Calculated properties

We ran PET-OMat-S (machine-learned potential) on intermetallic Sr2LaAl9 (space group R-3m) and found that its bulk elastic modulus is 57 GPa. We ran DFT-PBEsol on intermetallic Au6AgPd (space group Cmmm) and found that its bulk elastic modulus is 173 GPa.